Q: What does r2SCAN+SOC give for HfTaNbWC4 (Cm) (remark: doubtful: it includes the strain energy of another functional's geometry)?
A: The formation energy is -0.62 eV per atom.

Q: What does DFT-LDA give for Ca4Au3Bi (R-3m, #166) (remark: doubtful: it includes the strain energy of another functional's geometry)?
A: The formation energy is -0.81 eV per atom.

Task: estimate the r2SCAN+rVV10 result for ScZrRuCo (F-43m, #216).
Answer: formation energy -0.49 eV per atom

Task: estimate the DFT-LDA result for ordered ScGa0.5Al0.5O3 (R-3, #148) (remark: doubtful: it includes the strain energy of another functional's geometry).
Answer: formation energy -3.35 eV per atom

Q: What does r2SCAN+SOC give for Ba4Sr8MgIn3 (I4mm) (remark: doubtful: it includes the strain energy of another functional's geometry)?
A: The formation energy is -0.23 eV per atom.

Task: estimate the DFT-LDA result for V4AlC2P (P-6m2, #187) (remark: doubtful: it includes the strain energy of another functional's geometry).
Answer: formation energy -0.69 eV per atom

Q: What does MS-PBEl give for NbTi2Te2Se4 (C2/m, #12) (remark: doubtful: it includes the strain energy of another functional's geometry)?
A: The formation energy is -0.87 eV per atom.

Q: What does r2SCAN+D3(BJ)-ATM give for AgCuHgSiS4 (I-4, #82)?
A: The formation energy is -0.51 eV per atom.

Q: What does rev-vdW-DF2 give for a 2D form of NbW4S5Se5 (Cm, #8) (1-layer slab) (remark: doubtful: it includes the strain energy of another functional's geometry)?
A: The formation energy is -0.74 eV per atom.

Task: estimate the DFT (PBEsol) result for Ca3ZnIn4N4 (I4mm, #107).
Answer: formation energy -0.36 eV per atom

Task: estimate the PET-OMAD-S (machine-learned potential) result for NbV2W3Mo6 (Cmmm, #65).
Answer: formation energy -0.04 eV per atom

Task: estimate the r2SCAN+D4+SOC result for Lu4Se3S (Pm-3m) (remark: doubtful: it includes the strain energy of another functional's geometry).
Answer: formation energy -1.87 eV per atom

Q: What does SevenNet-0 (machine-learned potential) give for YbGa2Al2 (I4/mmm, #139)?
A: The formation energy is -0.39 eV per atom.

Task: estimate the r2SCAN meta-GGA result for Hf3NbN4 (R-3m, #166).
Answer: formation energy -1.70 eV per atom

Task: estimate the DFT (PBEsol) result for Ru2Rh3Pt2 (C2/m, #12).
Answer: formation energy 0.00 eV per atom

Task: estimate the r2SCAN+rVV10 result for a 2D form of ScGeBiTe4 (R3m, #160) (1-layer slab).
Answer: formation energy -0.54 eV per atom

Q: What does TM give for hafnium molybdate (Pmn2_1, #31) (remark: doubtful: it includes the strain energy of another functional's geometry)?
A: The formation energy is -2.36 eV per atom.

Task: estimate the OFR2 result for IrPTe (Pmn2_1, #31) (remark: doubtful: it includes the strain energy of another functional's geometry).
Answer: formation energy -0.52 eV per atom

Q: What does r2SCAN meta-GGA give for gallium niobate (Pnc2, #30)?
A: The formation energy is -2.59 eV per atom.

Q: What does DFT (PBEsol) give for HfZr5Ru4 (P4/mmm)?
A: The formation energy is -0.50 eV per atom.

Task: estimate the DFT (PBEsol) result for Zr2Ti2N3 (C2/m, #12).
Answer: formation energy -1.76 eV per atom

Task: estimate the r2SCAN+rVV10 result for V2WFe (Fm-3m, #225) (remark: doubtful: a missing or small moment may come from starting with too little spin, or none).
Answer: formation energy 0.02 eV per atom

Q: What does r2SCAN meta-GGA give for Ni3Sn2 (R-3m, #166)?
A: The formation energy is -0.19 eV per atom.
In the lab, Ni3Sn2 (phase not stated) shows a formation enthalpy of -155 kJ/mol (293 K).

Q: What does r2SCAN meta-GGA give for ordered Na0.5Li0.5BeAs (P-3m1, #164)?
A: The formation energy is -0.55 eV per atom.

Task: estimate the DFT-LDA result for zinc selenide (R3m, #160) (remark: doubtful: it includes the strain energy of another functional's geometry).
Answer: formation energy -0.64 eV per atom
Measurements on ZnSe (F-43m) find a formation enthalpy of -170.3 kJ/mol.

Task: estimate the r2SCAN+D3(BJ) result for MgAs2O6 (P-31m, #162) (remark: doubtful: it includes the strain energy of another functional's geometry).
Answer: formation energy -1.87 eV per atom

Task: estimate the MACE-MPA-0+D3(BJ) (machine-learned potential) result for W3SeS5 (Cm).
Answer: formation energy -0.89 eV per atom

Q: What does r2SCAN meta-GGA give for TaRh3 (P6_3/mmc, #194)?
A: The formation energy is -0.62 eV per atom.

Task: estimate the MACE-MPA-0 (machine-learned potential) result for RuCoCuAl (F-43m, #216).
Answer: formation energy -0.12 eV per atom

Q: What does r2SCAN+rVV10 give for W4Ru6NiPt (P1, #1)?
A: The formation energy is 0.11 eV per atom.

Task: estimate the r2SCAN meta-GGA result for Cu2Rh2Al7 (C2/m).
Answer: formation energy -0.54 eV per atom

Task: estimate the MS0 result for Cd5Hg7S12 (Pm, #6) (remark: doubtful: it includes the strain energy of another functional's geometry).
Answer: formation energy -0.35 eV per atom